Calculated properties

At the r2SCAN meta-GGA level, ScHf4Ti4N11 [C2/m] shows a ρ<sub>calc</sub> of 7.88 g/cm³, an energy relative to competing phases of 54 meV/atom, a cohesive energy of 6.90 eV per atom and a DOS at the Fermi level of 0.24 per eV per atom.
At the r2SCAN+U+rVV10 level, CuO<sub>2</sub> [P2<sub>1</sub>/c, no. 14] shows a ρ<sub>calc</sub> of 5.43 g/cm³ and an energy relative to competing phases of 138 meV/atom.
At the r2SCAN+rVV10 level, K2PtSb2 [Cmmm] shows a ρ<sub>calc</sub> of 5.37 g/cm³, an energy relative to competing phases of 116 meV/atom, a cohesive energy of 3.14 eV per atom and a DOS at the Fermi level of 0.47 per eV per atom.
At the r2SCAN meta-GGA level, PtY<sub>4</sub>S<sub>2</sub> [Cmcm, no. 63] shows a ρ<sub>calc</sub> of 6.12 g/cm³, an energy relative to competing phases of 12 meV/atom, a cohesive energy of 5.73 eV per atom and a DOS at the Fermi level of 0.47 per eV per atom.
At the r2SCAN+rVV10 level, BiAs [R3c, no. 161] shows a ρ<sub>calc</sub> of 7.86 g/cm³, an energy relative to competing phases of 66 meV/atom and a cohesive energy of 2.78 eV per atom.
Experimentally, ZrSiSe (tetragonal, P4/nmm) has a density of 5.98 g/cm³ (X-ray density). At the r2SCAN meta-GGA level, ZrSiSe [I4/mmm] shows a ρ<sub>calc</sub> of 5.45 g/cm³, an energy relative to competing phases of 93 meV/atom, a cohesive energy of 5.41 eV per atom and a DOS at the Fermi level of 0.19 per eV per atom.
Measurements on LaSi2 (tetragonal, I41/amd) find a density of 5.14 g/cm³ (theoretical density). At the r2SCAN meta-GGA level, LaSi<sub>2</sub> [P4<sub>2</sub>/mmc, no. 131] shows a ρ<sub>calc</sub> of 4.95 g/cm³, an energy relative to competing phases of 16 meV/atom, a cohesive energy of 5.11 eV per atom and a DOS at the Fermi level of 0.48 per eV per atom.
According to r2SCAN meta-GGA, VBO4 [I41/amd] has a ρ<sub>calc</sub> of 4.40 g/cm³, an energy relative to competing phases of 164 meV/atom and a cohesive energy of 6.05 eV per atom.
Experiment gives TiNa2O3 (phase not stated) a density of 3.19 g/cm³. According to r2SCAN meta-GGA, TiNa<sub>2</sub>O<sub>3</sub> [Cmc2<sub>1</sub>, no. 36] has a ρ<sub>calc</sub> of 2.72 g/cm³, an energy relative to competing phases of 34 meV/atom and a cohesive energy of 5.19 eV per atom.
At the r2SCAN+rVV10 level, LaCO [C2/m] shows a ρ<sub>calc</sub> of 5.43 g/cm³ and a cohesive energy of 7.08 eV per atom.
At the r2SCAN+rVV10 level, Ta4SbAs3 [Pmm2] shows a ρ<sub>calc</sub> of 12.25 g/cm³, an energy relative to competing phases of 86 meV/atom, a cohesive energy of 6.09 eV per atom and a DOS at the Fermi level of 0.10 per eV per atom.
At the r2SCAN meta-GGA level, HfCdBa<sub>2</sub>O<sub>5</sub> [Pnma, no. 62] shows a ρ<sub>calc</sub> of 7.12 g/cm³, an energy relative to competing phases of 58 meV/atom and a cohesive energy of 5.74 eV per atom.
According to r2SCAN meta-GGA, Ca<sub>3</sub>N<sub>4</sub> [C2/m, no. 12] has a ρ<sub>calc</sub> of 2.73 g/cm³, an energy relative to competing phases of 45 meV/atom and a cohesive energy of 4.35 eV per atom.
According to DFT (PBEsol), Ag4Cd2Al3 [R-3m] has a ρ<sub>calc</sub> of 7.95 g/cm³, an energy relative to competing phases of 27 meV/atom and a DOS at the Fermi level of 0.31 per eV per atom.
At the r2SCAN+rVV10 level, TaIn<sub>4</sub>F<sub>9</sub> [P-43m, no. 215] shows a ρ<sub>calc</sub> of 5.07 g/cm³, an energy relative to competing phases of 217 meV/atom and a cohesive energy of 4.28 eV per atom.
At the r2SCAN+rVV10 level, Co2SnAs [P21/c] shows a ρ<sub>calc</sub> of 8.99 g/cm³, an energy relative to competing phases of 3 meV/atom, a cohesive energy of 4.24 eV per atom and a DOS at the Fermi level of 0.13 per eV per atom.
According to r2SCAN meta-GGA, Na<sub>3</sub>Ge<sub>5</sub>SbO<sub>14</sub> [P321, no. 150] has a ρ<sub>calc</sub> of 4.41 g/cm³, an energy relative to competing phases of 33 meV/atom and a cohesive energy of 4.66 eV per atom.
According to r2SCAN meta-GGA, IrBe [P-6m2] has a ρ<sub>calc</sub> of 14.70 g/cm³, an energy relative to competing phases of 118 meV/atom, a cohesive energy of 5.93 eV per atom and a DOS at the Fermi level of 0.28 per eV per atom.
According to r2SCAN meta-GGA, GaPt<sub>2</sub>Ge<sub>3</sub> [Pn-3m, no. 224] has a ρ<sub>calc</sub> of 10.51 g/cm³, an energy relative to competing phases of 19 meV/atom, a cohesive energy of 4.70 eV per atom and a DOS at the Fermi level of 0.32 per eV per atom.
According to r2SCAN meta-GGA, TbNaS<sub>2</sub> [R-3m, no. 166] has a ρ<sub>calc</sub> of 4.47 g/cm³ and an energy relative to competing phases of -146 meV/atom.
At the r2SCAN meta-GGA level, NiW<sub>2</sub>P<sub>4</sub> [R-3m, no. 166] shows a ρ<sub>calc</sub> of 8.79 g/cm³, an energy relative to competing phases of 20 meV/atom, a cohesive energy of 5.33 eV per atom and a DOS at the Fermi level of 0.25 per eV per atom.
At the r2SCAN+U level, Sc7IrMo8O32 [P1] shows a ρ<sub>calc</sub> of 5.34 g/cm³ and an energy relative to competing phases of 48 meV/atom.
According to r2SCAN meta-GGA, Ta<sub>10</sub>BaC<sub>9</sub> [P4/mmm, no. 123] has a ρ<sub>calc</sub> of 11.68 g/cm³, an energy relative to competing phases of 142 meV/atom, a cohesive energy of 8.03 eV per atom and a DOS at the Fermi level of 0.44 per eV per atom.
According to r2SCAN meta-GGA, Fe3Ni4 [I4/mmm] has a ρ<sub>calc</sub> of 8.53 g/cm³, an energy relative to competing phases of 84 meV/atom, a cohesive energy of 4.69 eV per atom and a DOS at the Fermi level of 0.75 per eV per atom.
According to r2SCAN+rVV10, CdCa<sub>2</sub>F<sub>6</sub> [P-62m, no. 189] has a ρ<sub>calc</sub> of 4.78 g/cm³ and a cohesive energy of 4.90 eV per atom.
At the r2SCAN meta-GGA level, Zr2SeS [P42/n] shows a ρ<sub>calc</sub> of 5.33 g/cm³, an energy relative to competing phases of 387 meV/atom, a cohesive energy of 5.54 eV per atom and a DOS at the Fermi level of 0.59 per eV per atom.
According to r2SCAN meta-GGA, SnBi<sub>9</sub>La<sub>2</sub>O<sub>2</sub>Se<sub>7</sub> [Cm, no. 8] has a ρ<sub>calc</sub> of 7.54 g/cm³, an energy relative to competing phases of 141 meV/atom, a cohesive energy of 3.50 eV per atom and a DOS at the Fermi level of 0.16 per eV per atom.
According to r2SCAN+rVV10, Sn<sub>2</sub>AsTe [R-3m, no. 166] has a ρ<sub>calc</sub> of 6.35 g/cm³, a cohesive energy of 3.21 eV per atom and a DOS at the Fermi level of 0.368 per eV per atom.
At the r2SCAN meta-GGA level, WCo2Zn [Fm-3m] shows a ρ<sub>calc</sub> of 12.37 g/cm³, an energy relative to competing phases of 69 meV/atom, a cohesive energy of 4.68 eV per atom and a DOS at the Fermi level of 0.21 per eV per atom.
According to r2SCAN meta-GGA, Mn<sub>12</sub>P<sub>23</sub>N [P1, no. 1] has a ρ<sub>calc</sub> of 4.73 g/cm³ and a cohesive energy of 3.74 eV per atom.
At the DFT (PBEsol) level, Ba<sub>3</sub>O<sub>14</sub> [Cmmm, no. 65] shows a ρ<sub>calc</sub> of 4.30 g/cm³, an energy relative to competing phases of 27 meV/atom and a DOS at the Fermi level of 0.19 per eV per atom.
Experimentally, SiC (P63mc) has a density of 3.21 g/cm³ (4H). Experimentally, SiC (phase not stated) has a cohesive energy of 1185 kJ/mol. At the r2SCAN meta-GGA level, 4H-SiC shows a ρ<sub>calc</sub> of 3.23 g/cm³, an energy relative to competing phases of -294 meV/atom and a cohesive energy of 6.44 eV per atom.